DFT results

V$_{5}$W$_{4}$S (Cmcm, #63) by DFT (r2SCAN) => compression modulus 241 GPa
Hf$_{3}$O$_{3}$N$_{2}$ (Cmcm, #63) by DFT (r2SCAN) => compression modulus 194 GPa
CsScO$_{2}$ (C2/c, #15) by r2SCAN+rVV10 => compression modulus 24 GPa
Pd6Ge2S (P-62m) by r2SCAN+rVV10 => compression modulus 162 GPa
BaCdSiTe4 (Ama2) by r2SCAN+rVV10 => compression modulus 25 GPa
ZrAuIn (F-43m) by DFT (LDA) => compression modulus 130 GPa
Mg3InN (Pm-3m) by DFT (r2SCAN) => compression modulus 77 GPa
ZrTi$_{2}$N (Cmmm, #65) by DFT (r2SCAN) => compression modulus 148 GPa
HfMnSi (Pnma) by DFT (r2SCAN) => compression modulus 137 GPa
ordered CdIn$_{0.5}$Ga$_{0.5}$GeN$_{3}$ (P1, #1) by DFT (r2SCAN) => compression modulus 164 GPa
ordered ZnTe$_{0.25}$Se$_{0.75}$ (P3m1, #156) by r2SCAN+rVV10 => compression modulus 63 GPa
Ag4PbCd2SnS8 (P-4) by r2SCAN+rVV10 => compression modulus 59 GPa
HgSbAs (R3m, #160) by r2SCAN+D4 => compression modulus 17 GPa
Ti$_{4}$Au$_{2}$SiC$_{2}$ (R3m, #160) by DFT (r2SCAN) => compression modulus 164 GPa
HgF$_{2}$·H$_{2}$O (P$\bar{1}$, #2) by r2SCAN+rVV10 => compression modulus 47 GPa
LiHf$_{3}$NiPt$_{2}$AlSn$_{2}$ (Imm2, #44) by DFT (PBEsol) => compression modulus 144 GPa
Mg$_{2}$FeRu$_{3}$Os$_{2}$Si$_{8}$ (P$\bar{1}$, #2) by r2SCAN+rVV10 => compression modulus 201 GPa
AlSiAs$_{4}$Te$_{3}$ (P$\bar{3}$, #147) by r2SCAN+rVV10 => compression modulus 25 GPa
Ba$_{7}$Ta$_{6}$O$_{21}$ (R$\bar{3}$m, #166) by DFT (r2SCAN) => compression modulus 142 GPa
Sc$_{4}$SiS$_{2}$ (Cmcm, #63) by DFT (r2SCAN) => compression modulus 95 GPa
Y5AgBi3 (P63/mcm) by DFT (r2SCAN) => compression modulus 63 GPa
Sn(SeO3)2 (Pa-3) by r2SCAN+rVV10 => compression modulus 45 GPa
BaCu$_{2}$TiS$_{4}$ (P222$_{1}$, #17) by r2SCAN+rVV10 => compression modulus 46 GPa
Y$_{2}$Cu$_{5}$Be$_{2}$Al$_{3}$ (P2/m, #10) by DFT (r2SCAN) => compression modulus 112 GPa
Ti$_{2}$NbAu$_{2}$B$_{4}$ (P$\bar{3}$m1, #164) by DFT (PBEsol) => compression modulus 207 GPa
Ba$_{4}$Cu$_{3}$O$_{6}$(SO$_{4}$) (I$\bar{4}$3m, #217) by r2SCAN+U => compression modulus 96 GPa
B$_{6}$AsP$_{5}$ (P3m1, #156) by DFT (r2SCAN) => compression modulus 164 GPa
CuInZrSe2S (P-3m1) by r2SCAN+rVV10 => compression modulus 39 GPa
Ni$_{2}$In$_{3}$ (P$\bar{3}$m1, #164) by DFT (r2SCAN) => compression modulus 110 GPa
Sc$_{3}$MoO$_{6}$ (Ia$\bar{3}$, #206) by r2SCAN+U => compression modulus 187 GPa
AgMg$_{2}$AlTe$_{4}$ (I$\bar{4}$2m, #121) by r2SCAN+rVV10 => compression modulus 43 GPa
Ni5Mn2O8 (Immm) by r2SCAN+U => compression modulus 178 GPa